Relaxed structures from a DFT study of an O vacancy near the interface of SiO2 on Si0.75Ge0.25(001) strained to Si

They can include metastable forms and reference structures, such as a clean host or a free molecule. Learned potentials proposed many of the starting structures, and made any amorphous part.

A reaction's end (Ge20H7O68Si113, charge +1), relaxed in r2SCAN:
208
Lattice="10.8886 0 0 0 10.8886 0 0.5327 0.1803 30.2467" pbc="T T T"
O 8.338 2.703 0.248
O 2.824 8.194 0.153
Si 4.404 4.118 0.624
Si 1.665 7.099 0.595
Si 3.943 9.317 0.63
Si 1.288 1.282 0.706
Si 9.152 9.101 0.749
Si 7.257 1.561 0.756
Si 9.45 3.778 0.833
Si 7.463 7.375 0.764
Si 2.822 5.414 1.848
Si 5.591 8.203 1.945
Si 2.83 0.036 1.969
Si 5.687 2.768 2.042
Si 8.331 5.521 1.971
Si 0.106 8.2 1.968
Si 8.3 10.848 2.094
Si 0.059 2.611 2.177
Si 4.225 1.401 3.321
Si 1.515 4.069 3.323
Si 4.217 6.772 3.261
Si 1.481 9.549 3.347
Si 7.008 4.144 3.395
Si 9.713 6.802 3.379
Si 6.865 9.548 3.411
Si 9.626 1.276 3.516
Si 2.892 2.757 4.714
Ge 5.547 5.441 4.746
Si 2.885 8.168 4.657
Si 8.312 8.185 4.714
Si 8.324 2.752 4.78
Ge 0.155 5.408 4.765
Ge 0.136 10.819 4.843
Ge 5.521 10.909 4.789
Ge 1.555 6.828 6.137
Ge 6.961 6.834 6.148
Si 4.172 9.496 6.143
Ge 1.536 1.389 6.154
Ge 6.947 1.404 6.178
Si 4.211 4.072 6.165
Si 9.678 4.054 6.182
Si 9.627 9.473 6.198
Si 8.322 5.425 7.526
Si 0.136 8.149 7.538
Si 5.562 8.189 7.532
Si 2.862 10.867 7.537
Si 0.144 2.721 7.563
Si 5.571 2.749 7.559
Si 2.889 5.44 7.551
Si 8.309 10.883 7.554
Si 4.205 1.371 8.88
Si 9.659 1.366 8.927
Si 1.534 4.059 8.905
Si 6.976 4.077 8.91
Si 4.228 6.825 8.921
Si 9.673 6.783 8.888
Si 1.5 9.507 8.897
Si 6.935 9.528 8.904
Si 8.319 8.155 10.227
Si 2.903 2.726 10.283
Si 8.331 2.748 10.311
Ge 5.596 5.428 10.302
Ge 11.028 5.398 10.282
Si 2.873 8.194 10.29
Ge 5.54 10.898 10.284
Ge 11.017 10.854 10.304
Ge 1.559 1.354 11.699
Ge 6.911 1.414 11.705
Si 4.236 4.06 11.705
Si 9.699 4.059 11.733
Ge 1.537 6.784 11.691
Ge 7.007 6.818 11.706
Si 9.622 9.464 11.653
Si 4.184 9.556 11.707
Si 10.966 8.103 13.025
Si 5.58 8.211 13.008
Si 8.25 10.825 12.981
Si 11.092 2.715 13.082
Si 2.932 5.42 13.09
Si 8.379 5.437 13.118
Si 5.553 2.774 13.172
Si 2.871 10.886 13.169
Si 9.645 1.274 14.25
Si 4.286 6.867 14.394
Si 1.437 9.405 14.37
Si 6.909 9.518 14.41
Si 1.617 4.041 14.472
Si 7.013 4.122 14.496
Si 9.697 6.802 14.534
Si 4.205 1.411 14.581
Si 10.914 10.758 15.618
Si 8.389 2.627 15.688
Si 2.829 8.114 15.752
Si 8.319 8.259 15.799
Ge 11.152 5.415 15.873
Ge 5.793 5.706 15.851
Ge 5.59 10.878 15.88
Si 3.092 2.946 16.039
O 1.09 0.904 16.328
Si 10.095 3.599 16.961
Si 7.255 1.166 17.117
Si 3.952 9.626 17.102
Si 9.413 9.811 17.131
Si 4.34 4.534 17.205
Si 1.912 6.51 17.219
Ge 6.904 7.256 17.431
Si 0.82 2 17.486
O 2.328 2.619 17.52
O 8.344 10.955 17.701
O 3.139 5.55 17.783
H 3.023 10.571 17.78
O 6.611 2.133 18.315
H 9.656 3.922 18.365
O 10.025 8.985 18.418
O 1.134 7.172 18.493
Si 5.337 8.604 18.615
H 8.251 3.977 18.712
O 11.169 1.224 18.795
Si 5.92 3.527 18.786
O 7.46 4.499 19.024
O 9.565 6.458 19.184
Si 10.658 7.694 19.176
Si 7.962 6.209 19.337
O 5.988 9.875 19.445
O 4.797 7.553 19.765
O 5.386 3.415 20.289
Si 10.816 1.27 20.372
O 9.214 1.169 20.675
O 11.041 8.163 20.67
O 4.662 0.916 20.783
O 0.466 2.683 20.914
O 7.641 6.349 20.91
Si 5.59 10.49 20.899
O 0.614 10.833 21.013
Si 4.562 2.441 21.316
O 3.032 2.882 21.3
Si 4.52 7.755 21.361
O 1.519 5.024 21.602
Si 10.868 9.465 21.621
O 6.949 10.933 21.626
O 3.009 7.29 21.67
O 4.778 9.327 21.695
Si 8.524 0.24 21.832
Si 1.59 3.402 21.824
O 9.266 9.688 21.794
O 5.514 6.847 22.25
Si 6.978 6.189 22.404
Si 2.296 6.112 22.522
O 5.241 2.592 22.767
O 6.928 4.617 22.792
O 0.704 9.208 23.025
O 8.763 0.92 23.266
O 1.266 2.956 23.334
O 3.442 5.266 23.293
O 1.34 6.748 23.645
O 7.763 6.986 23.563
Si 6.172 3.514 23.724
H 1.751 3.331 24.078
Si 0.657 8.102 24.2
O 7.173 2.554 24.539
O 10.032 7.75 24.551
Si 8.072 1.213 24.695
O 5.275 4.301 24.813
Si 3.884 5.115 24.838
Si 8.581 7.229 24.948
O 7.159 10.819 25.127
O 2.695 4.229 25.504
O 4.062 6.561 25.523
O 1.394 8.679 25.49
O 9.278 1.484 25.73
O 8.688 5.819 25.749
O 7.927 8.38 25.884
O 5.413 8.839 25.923
Si 6.855 9.573 26.135
H 2.872 10.622 26.148
O 0.743 2.699 26.383
Si 4.538 7.655 26.628
Si 2.163 9.456 26.682
Si 2.02 3.583 26.83
Si 10.136 2.247 26.863
O 9.347 3.623 27.221
Si 8.964 5.202 27.228
O 3.24 8.376 27.278
O 3.124 2.645 27.536
O 5.302 4.167 27.628
O 6.906 10.196 27.633
O 5.41 6.843 27.732
O 1.628 4.799 27.808
O 1.093 9.959 27.789
O 10.187 6.047 27.906
O 5.367 1.461 27.963
O 10.329 1.18 28.073
O 7.608 5.378 28.078
Si 4.57 2.84 28.23
Si 6.021 5.46 28.323
Si 6.149 0.247 28.715
Si 0.578 5.549 28.779
Si 11.013 10.777 28.795
O 9.913 9.753 29.415
O 1.381 6.748 29.508
O 5.102 10.209 29.536
H 7.713 7.324 29.576
O 7.226 0.944 29.691
O 4.413 3.14 29.817
O 10.909 4.472 29.839
O 5.748 5.386 29.925
H 2.359 2.408 29.972
O 0.946 0.371 30.096

A reaction's end (Ge20H7O68Si113, charge +1), relaxed in r2SCAN:
208
Lattice="10.8886 0 0 0 10.8886 0 0.5327 0.1803 30.2467" pbc="T T T"
O 8.361 2.704 0.244
O 2.844 8.194 0.15
Si 4.407 4.122 0.626
Si 1.685 7.103 0.604
Si 3.962 9.319 0.632
Si 1.3 1.289 0.714
Si 7.272 1.567 0.751
Si 9.473 3.776 0.837
Si 7.476 7.379 0.769
Si 9.164 9.106 0.753
Si 2.832 5.415 1.859
Si 2.844 0.037 1.97
Si 5.702 2.775 2.038
Si 8.35 5.523 1.97
Si 0.121 8.205 1.971
Si 5.605 8.204 1.952
Si 8.309 10.853 2.095
Si 0.072 2.611 2.19
Si 4.238 1.408 3.321
Si 1.525 4.073 3.335
Si 4.229 6.774 3.269
Si 7.022 4.148 3.396
Si 9.727 6.807 3.383
Si 1.495 9.552 3.352
Si 6.876 9.553 3.416
Si 9.634 1.277 3.524
Si 2.906 2.761 4.721
Si 2.897 8.171 4.665
Si 8.324 8.19 4.719
Si 8.334 2.756 4.786
Ge 0.165 5.414 4.774
Ge 5.562 5.444 4.752
Ge 0.148 10.821 4.849
Ge 5.532 10.916 4.793
Ge 1.566 6.833 6.146
Si 4.183 9.502 6.149
Ge 1.546 1.394 6.161
Ge 6.957 1.408 6.187
Si 4.223 4.076 6.173
Si 9.687 4.058 6.189
Ge 6.974 6.839 6.154
Si 9.638 9.477 6.206
Si 8.333 5.431 7.534
Si 0.146 8.153 7.549
Si 5.574 8.194 7.539
Si 2.873 10.872 7.543
Si 0.155 2.727 7.57
Si 5.581 2.753 7.57
Si 2.901 5.445 7.56
Si 8.32 10.887 7.563
Si 4.214 1.374 8.89
Si 9.669 1.372 8.936
Si 1.544 4.064 8.915
Si 6.987 4.083 8.919
Si 4.24 6.831 8.929
Si 9.683 6.787 8.899
Si 1.511 9.512 8.906
Si 6.945 9.532 8.913
Si 8.328 8.16 10.238
Si 2.912 2.73 10.295
Si 8.342 2.755 10.321
Ge 5.608 5.435 10.311
Ge 11.037 5.402 10.296
Si 2.884 8.199 10.299
Ge 5.549 10.901 10.294
Ge 11.029 10.86 10.313
Ge 1.568 1.359 11.713
Ge 6.918 1.422 11.711
Si 4.248 4.067 11.713
Si 9.709 4.063 11.749
Ge 1.548 6.79 11.701
Ge 7.019 6.823 11.72
Si 9.633 9.471 11.662
Si 4.194 9.558 11.723
Si 10.978 8.11 13.035
Si 5.588 8.21 13.026
Si 8.259 10.834 12.984
Si 11.101 2.716 13.101
Si 2.941 5.422 13.098
Si 8.389 5.443 13.136
Si 5.565 2.783 13.181
Si 2.882 10.892 13.185
Si 9.643 1.279 14.266
Si 4.295 6.86 14.412
Si 1.446 9.411 14.385
Si 6.923 9.528 14.412
Si 1.631 4.047 14.485
Si 7.024 4.122 14.514
Si 9.716 6.808 14.546
Si 4.218 1.422 14.594
Si 10.92 10.766 15.631
Si 8.414 2.646 15.714
Si 2.839 8.115 15.764
Si 8.333 8.273 15.799
Ge 11.16 5.406 15.884
Ge 5.804 5.702 15.876
Ge 5.616 10.895 15.885
Si 3.101 2.95 16.06
O 1.085 0.937 16.319
Si 10.079 3.636 17.027
Si 7.273 1.186 17.137
Si 3.977 9.635 17.091
Si 9.421 9.816 17.148
Si 4.343 4.532 17.242
Si 1.914 6.511 17.23
Ge 6.953 7.241 17.431
Si 0.809 2.026 17.486
O 2.329 2.623 17.536
O 8.354 10.964 17.721
O 3.144 5.556 17.809
H 3.052 10.571 17.792
O 6.595 2.132 18.341
H 9.591 3.989 18.378
O 10.017 8.978 18.438
O 1.133 7.175 18.504
Si 5.366 8.584 18.575
Si 6.08 3.617 18.749
O 11.186 1.206 18.789
O 7.356 4.583 19.087
O 9.569 6.431 19.187
Si 10.641 7.67 19.18
Si 7.964 6.117 19.31
O 6.032 9.839 19.44
O 4.771 7.555 19.729
Si 10.817 1.245 20.355
O 5.593 3.371 20.445
O 4.664 0.881 20.743
O 9.217 1.154 20.671
O 11.028 8.136 20.682
O 0.481 2.648 20.924
O 7.677 6.385 20.91
Si 5.616 10.451 20.875
O 0.607 10.81 21.012
O 3.07 2.932 21.136
H 6.181 3.869 21.088
Si 4.523 2.349 21.347
Si 4.496 7.75 21.317
O 1.513 5.004 21.602
O 2.987 7.287 21.65
Si 10.861 9.442 21.62
O 6.943 10.948 21.631
O 4.78 9.315 21.68
Si 8.53 0.229 21.825
Si 1.625 3.384 21.774
O 9.258 9.673 21.805
O 5.484 6.824 22.198
Si 6.944 6.168 22.337
Si 2.287 6.107 22.508
O 6.774 4.524 22.568
O 5.137 2.531 22.817
O 0.703 9.195 23.03
O 8.773 0.917 23.258
O 1.462 2.865 23.285
O 3.444 5.263 23.272
O 1.337 6.728 23.642
O 7.661 6.814 23.615
Si 6.126 3.489 23.699
H 1.883 3.31 24.03
Si 0.605 8.066 24.18
O 9.959 7.694 24.408
O 7.177 2.566 24.474
Si 8.079 1.221 24.679
O 5.306 4.35 24.776
Si 3.888 5.137 24.82
Si 8.545 7.183 24.933
O 7.161 10.837 25.122
O 2.726 4.225 25.493
O 4.065 6.584 25.489
O 1.257 8.596 25.536
O 9.269 1.529 25.717
O 8.714 5.814 25.781
O 7.917 8.378 25.833
O 5.411 8.858 25.919
H 2.781 10.559 26.015
Si 6.859 9.58 26.124
O 0.745 2.717 26.369
Si 4.532 7.669 26.611
Si 2.104 9.421 26.646
Si 2.028 3.592 26.822
Si 10.143 2.261 26.864
O 3.218 8.377 27.236
O 9.357 3.63 27.251
Si 8.971 5.207 27.266
O 3.126 2.65 27.533
O 5.302 4.167 27.615
O 6.923 10.199 27.622
O 5.399 6.844 27.709
O 1.63 4.819 27.781
O 1.101 9.97 27.787
O 10.186 6.053 27.95
O 5.37 1.458 27.955
O 10.332 1.176 28.053
O 7.599 5.385 28.086
Si 4.574 2.839 28.228
Si 6.01 5.465 28.317
Si 6.164 0.25 28.711
Si 0.598 5.549 28.792
Si 11.02 10.785 28.796
O 9.923 9.761 29.417
O 1.409 6.744 29.512
O 5.127 10.205 29.533
H 7.72 7.332 29.58
O 7.242 0.958 29.676
O 4.427 3.142 29.812
O 10.95 4.455 29.844
O 5.728 5.4 29.915
H 2.374 2.422 29.989
O 0.954 0.393 30.086

A reaction's end (Ge20H7O68Si113, charge +1), relaxed in r2SCAN:
208
Lattice="10.8886 0 0 0 10.8886 0 0.5327 0.1803 30.2467" pbc="T T T"
O 8.34 2.708 0.247
O 2.825 8.198 0.152
Si 4.409 4.119 0.627
Si 1.667 7.104 0.593
Si 3.945 9.321 0.626
Si 1.29 1.286 0.708
Si 9.152 9.103 0.745
Si 7.26 1.566 0.756
Si 9.453 3.781 0.833
Si 7.462 7.378 0.758
Si 2.822 5.417 1.844
Si 5.591 8.205 1.94
Si 2.834 0.041 1.966
Si 5.691 2.772 2.044
Si 8.332 5.525 1.964
Si 0.106 8.204 1.965
Si 8.301 10.851 2.091
Si 0.059 2.613 2.178
Si 4.225 1.406 3.318
Si 1.513 4.074 3.317
Si 4.215 6.777 3.256
Si 1.481 9.555 3.341
Si 7.01 4.151 3.392
Si 9.711 6.807 3.373
Si 6.863 9.552 3.405
Si 9.624 1.279 3.515
Si 2.882 8.174 4.65
Si 2.888 2.762 4.707
Ge 5.545 5.447 4.74
Si 8.309 8.189 4.706
Si 8.322 2.757 4.776
Ge 0.151 5.413 4.758
Ge 0.135 10.822 4.838
Ge 5.518 10.913 4.783
Ge 1.532 1.396 6.147
Ge 1.548 6.835 6.126
Ge 6.957 6.84 6.141
Si 4.167 9.502 6.136
Ge 6.942 1.41 6.171
Si 4.204 4.078 6.154
Si 9.674 4.06 6.176
Si 9.622 9.477 6.188
Si 5.56 2.756 7.548
Si 2.881 5.447 7.537
Si 8.316 5.431 7.519
Si 5.557 8.195 7.523
Si 11.017 8.154 7.529
Si 2.856 10.873 7.529
Si 8.304 10.887 7.542
Si 0.139 2.727 7.555
Si 4.198 1.378 8.871
Si 9.65 1.37 8.914
Si 1.527 4.07 8.892
Si 6.962 4.083 8.896
Si 4.218 6.83 8.906
Si 9.665 6.792 8.881
Si 1.491 9.513 8.886
Si 6.93 9.534 8.892
Si 8.309 8.164 10.22
Si 2.894 2.738 10.269
Si 8.313 2.747 10.29
Ge 5.585 5.438 10.287
Ge 11.019 5.404 10.271
Si 2.864 8.198 10.273
Ge 5.538 10.906 10.271
Ge 11.007 10.859 10.293
Si 9.609 9.475 11.647
Ge 1.545 1.369 11.678
Ge 6.906 1.414 11.701
Si 4.232 4.068 11.692
Si 9.672 4.063 11.703
Ge 1.526 6.795 11.677
Ge 6.991 6.827 11.694
Si 4.179 9.56 11.685
Si 11.046 2.709 13.049
Si 10.951 8.11 13.012
Si 5.576 8.231 13.002
Si 8.238 10.827 12.989
Si 2.923 5.426 13.071
Si 8.357 5.435 13.095
Si 2.868 10.898 13.131
Si 5.548 2.783 13.16
Si 9.619 1.286 14.264
Si 1.429 9.438 14.325
Si 1.556 4.057 14.411
Si 4.27 6.887 14.381
Si 6.898 9.526 14.429
Si 7.01 4.115 14.497
Si 9.666 6.803 14.502
Si 4.213 1.396 14.553
Si 10.922 10.77 15.604
Si 8.397 2.65 15.726
Si 2.814 8.168 15.713
Ge 11.099 5.411 15.831
Ge 5.87 5.783 15.832
Si 8.306 8.239 15.804
Si 2.997 2.898 15.936
Ge 5.595 10.903 15.912
O 1.088 0.925 16.315
Si 4.151 4.674 16.841
Si 10.089 3.63 17.016
Si 1.809 6.591 17.131
Si 3.962 9.621 17.107
Si 9.448 9.77 17.113
Si 7.311 1.148 17.155
Si 0.822 2.021 17.484
O 2.343 2.633 17.473
Ge 6.969 7.229 17.515
O 3.061 5.602 17.62
O 8.386 10.909 17.676
H 3.033 10.552 17.807
H 5.206 3.951 18.121
H 9.649 4.004 18.372
O 10.027 8.967 18.423
O 6.776 2.002 18.47
O 1.129 7.196 18.475
Si 5.34 8.577 18.622
O 11.214 1.216 18.793
Si 6.339 3.419 19.078
O 7.513 4.515 19.133
O 9.602 6.432 19.21
Si 10.656 7.681 19.196
Si 8.016 6.074 19.393
O 5.963 9.858 19.455
O 4.761 7.535 19.757
Si 10.864 1.254 20.373
O 5.554 3.292 20.448
O 9.265 1.155 20.685
O 11.063 8.159 20.68
O 4.657 0.847 20.9
O 0.535 2.655 20.919
Si 5.618 10.438 20.937
O 7.727 6.359 20.967
O 0.663 10.816 21.012
O 3.107 2.903 21.294
Si 4.607 2.378 21.414
Si 4.535 7.7 21.365
O 1.544 5.001 21.616
Si 10.915 9.458 21.64
O 6.997 10.903 21.608
O 3.015 7.277 21.696
O 4.856 9.25 21.741
Si 8.564 0.239 21.844
Si 1.651 3.381 21.829
O 9.32 9.696 21.847
O 5.511 6.734 22.204
Si 6.997 6.143 22.412
Si 2.306 6.092 22.543
O 6.96 4.567 22.81
O 5.226 2.546 22.892
O 0.764 9.191 23.038
O 8.757 0.956 23.267
O 1.35 2.91 23.336
O 3.453 5.25 23.317
O 7.691 6.967 23.612
O 1.337 6.717 23.662
Si 6.194 3.505 23.781
H 1.823 3.299 24.081
Si 0.649 8.075 24.202
O 10.003 7.744 24.476
O 7.193 2.558 24.615
Si 8.091 1.212 24.714
O 5.315 4.342 24.847
Si 3.904 5.121 24.859
Si 8.573 7.221 24.95
O 7.188 10.806 25.132
O 2.728 4.218 25.525
O 4.054 6.575 25.532
O 1.337 8.616 25.536
O 9.309 1.464 25.741
O 8.717 5.815 25.752
O 7.953 8.373 25.909
O 5.435 8.837 25.928
Si 6.878 9.566 26.144
H 2.823 10.595 26.074
O 0.754 2.703 26.388
Si 4.544 7.665 26.633
Si 2.143 9.441 26.671
Si 2.031 3.581 26.842
Si 10.151 2.246 26.872
O 9.353 3.618 27.226
Si 8.97 5.197 27.231
O 3.25 8.398 27.275
O 3.122 2.635 27.56
O 5.294 4.168 27.638
O 6.92 10.197 27.64
O 5.407 6.845 27.74
O 1.635 4.802 27.811
O 1.106 9.971 27.795
O 10.186 6.043 27.922
O 5.375 1.462 27.963
O 10.344 1.191 28.092
O 7.606 5.375 28.07
Si 4.572 2.836 28.24
Si 6.021 5.46 28.324
Si 6.156 0.249 28.715
Si 0.584 5.549 28.784
Si 11.022 10.78 28.802
O 9.917 9.755 29.413
O 1.384 6.753 29.507
O 5.107 10.212 29.534
H 7.712 7.327 29.57
O 7.228 0.948 29.694
O 4.422 3.133 29.828
O 10.924 4.471 29.847
O 5.755 5.385 29.928
H 2.353 2.411 29.97
O 0.95 0.363 30.111

A reaction's end (Ge20H7O68Si113, charge +1), relaxed in r2SCAN:
208
Lattice="10.8886 0 0 0 10.8886 0 0.5327 0.1803 30.2467" pbc="T T T"
O 8.338 2.713 0.245
O 2.827 8.204 0.152
Si 4.411 4.122 0.619
Si 1.669 7.109 0.594
Si 3.948 9.325 0.628
Si 1.295 1.288 0.701
Si 9.159 9.111 0.748
Si 7.26 1.568 0.754
Si 9.449 3.788 0.832
Si 7.466 7.386 0.764
Si 2.824 5.42 1.843
Si 5.593 8.211 1.945
Si 2.835 0.046 1.969
Si 5.69 2.777 2.042
Si 8.332 5.531 1.972
Si 0.11 8.209 1.97
Si 8.302 10.858 2.094
Si 0.057 2.614 2.172
Si 4.226 1.413 3.323
Si 1.513 4.076 3.317
Si 4.215 6.781 3.26
Si 1.482 9.561 3.348
Si 7.006 4.155 3.397
Si 9.713 6.813 3.38
Si 6.865 9.559 3.41
Si 9.623 1.287 3.519
Si 2.889 2.769 4.714
Ge 5.544 5.453 4.747
Si 2.883 8.179 4.658
Si 8.31 8.197 4.715
Ge 5.52 0.032 4.79
Si 8.321 2.765 4.784
Ge 0.154 5.417 4.763
Ge 0.134 10.83 4.844
Ge 1.549 6.84 6.137
Ge 6.957 6.848 6.148
Si 4.168 9.509 6.145
Ge 1.531 1.404 6.155
Ge 6.941 1.417 6.182
Si 4.204 4.086 6.166
Si 9.674 4.069 6.185
Si 9.622 9.487 6.199
Si 8.316 5.442 7.528
Si 5.558 8.203 7.534
Si 11.018 8.161 7.541
Si 2.857 10.882 7.538
Si 0.14 2.736 7.566
Si 5.561 2.764 7.563
Si 2.882 5.454 7.553
Si 8.304 10.897 7.557
Si 4.191 1.39 8.886
Si 9.652 1.382 8.929
Si 1.526 4.077 8.91
Si 6.968 4.093 8.91
Si 4.221 6.841 8.922
Si 9.664 6.801 8.895
Si 1.492 9.522 8.898
Si 6.928 9.544 8.907
Si 8.31 8.176 10.236
Si 2.888 2.743 10.295
Si 8.323 2.765 10.312
Ge 5.588 5.443 10.302
Ge 11.017 5.414 10.29
Si 2.864 8.209 10.29
Ge 5.531 10.918 10.283
Ge 11.009 10.869 10.306
Ge 1.534 1.373 11.712
Ge 6.899 1.435 11.705
Si 4.228 4.08 11.71
Si 9.686 4.074 11.741
Ge 1.527 6.802 11.693
Ge 6.996 6.833 11.708
Si 9.614 9.487 11.664
Si 4.173 9.578 11.704
Si 10.959 8.121 13.03
Si 5.561 8.228 13.002
Si 8.239 10.854 12.988
Si 11.064 2.727 13.107
Si 2.917 5.435 13.092
Si 8.367 5.454 13.125
Si 5.548 2.796 13.176
Si 2.858 10.906 13.17
Si 9.599 1.303 14.298
Si 4.265 6.893 14.389
Si 1.422 9.434 14.374
Si 6.908 9.524 14.398
Si 1.605 4.054 14.477
Si 6.988 4.156 14.511
Si 9.694 6.814 14.534
Si 4.189 1.439 14.579
Si 10.902 10.782 15.634
Si 8.385 2.713 15.753
Ge 5.778 5.756 15.845
Si 2.811 8.138 15.752
Si 8.314 8.27 15.793
Ge 11.136 5.415 15.873
Ge 5.567 10.877 15.856
Si 3.079 2.964 16.05
O 1.071 0.946 16.324
Si 7.268 1.141 17.055
Si 10.084 3.654 17.062
Si 3.955 9.629 17.111
Si 9.418 9.799 17.14
Si 4.325 4.572 17.188
Si 1.885 6.529 17.208
Ge 6.945 7.244 17.438
Si 0.806 2.027 17.503
O 2.326 2.627 17.534
O 8.337 10.96 17.692
O 3.118 5.576 17.771
H 3.043 10.587 17.797
O 6.481 2.053 18.432
H 9.608 4.006 18.415
O 9.985 8.971 18.441
O 1.105 7.185 18.481
Si 5.37 8.591 18.59
O 11.171 1.203 18.796
Si 5.928 3.745 18.843
H 5.971 1.447 19.014
O 7.328 4.557 19.026
O 9.547 6.415 19.162
Si 10.615 7.656 19.178
Si 7.944 6.088 19.316
O 6.027 9.864 19.44
O 4.795 7.556 19.738
O 5.276 3.46 20.282
Si 10.806 1.213 20.369
O 4.816 0.945 20.676
O 9.204 1.078 20.669
O 11.015 8.11 20.674
O 7.669 6.362 20.9
Si 5.622 10.439 20.909
O 0.444 2.616 20.95
O 0.618 10.776 20.998
Si 4.565 2.427 21.322
Si 4.505 7.736 21.331
O 3.004 2.72 21.376
O 1.564 4.944 21.583
O 3.002 7.242 21.639
Si 10.891 9.41 21.63
O 4.722 9.325 21.663
O 6.968 10.822 21.685
Si 8.545 0.178 21.866
Si 1.574 3.328 21.854
O 9.299 9.638 21.872
O 5.518 6.854 22.217
Si 6.985 6.19 22.372
Si 2.312 6.055 22.501
O 5.28 2.557 22.753
O 6.917 4.617 22.767
O 0.772 9.152 23.012
O 8.777 0.919 23.268
O 3.472 5.236 23.278
O 1.22 2.948 23.374
O 1.348 6.68 23.625
O 7.732 6.977 23.566
Si 6.192 3.508 23.712
H 1.706 3.336 24.11
Si 0.671 8.04 24.181
O 7.201 2.561 24.532
O 10.031 7.715 24.486
Si 8.091 1.217 24.698
O 5.284 4.273 24.807
Si 3.904 5.106 24.829
Si 8.581 7.221 24.928
O 7.175 10.828 25.133
O 2.706 4.243 25.508
O 4.095 6.559 25.496
O 1.376 8.591 25.502
O 9.299 1.486 25.73
O 8.693 5.818 25.744
O 7.959 8.389 25.869
O 5.44 8.836 25.914
Si 6.879 9.572 26.133
H 2.835 10.578 26.074
O 0.758 2.711 26.384
Si 4.559 7.651 26.611
Si 2.153 9.418 26.656
Si 2.036 3.592 26.835
Si 10.154 2.252 26.864
O 9.359 3.625 27.22
Si 8.976 5.205 27.222
O 3.258 8.369 27.257
O 3.141 2.647 27.531
O 5.322 4.164 27.624
O 6.922 10.19 27.635
O 5.425 6.838 27.72
O 1.646 4.8 27.822
O 1.099 9.943 27.769
O 10.203 6.05 27.893
O 5.381 1.458 27.956
O 10.352 1.18 28.068
O 7.624 5.382 28.081
Si 4.587 2.839 28.225
Si 6.036 5.46 28.318
Si 6.162 0.246 28.711
Si 0.587 5.556 28.779
Si 11.034 10.772 28.784
O 9.929 9.76 29.414
O 1.384 6.761 29.506
O 5.112 10.212 29.534
H 7.715 7.334 29.576
O 7.234 0.948 29.689
O 4.429 3.139 29.812
O 10.908 4.487 29.841
O 5.755 5.39 29.92
H 2.365 2.429 29.98
O 0.983 0.366 30.075
